Calculated properties

- 3R-copper scandium oxide: r2SCAN+rVV10 shear elastic modulus 48 GPa, Young's modulus E 131 GPa